First-principles data

With HSE06 on r2SCAN geometries, we obtain for an O atom (bonded to 1 In, 1 Ga and 2 Zn at 1.87 to 2.38 Å) in amorphous InGaZnO4 with a low mass density of 5.24 g cm⁻³ (no defects, quench #7) (remark: such values missed their lab check; a learned potential made the glass) a ¹⁷O QCC (C_Q) of -2.32 MHz.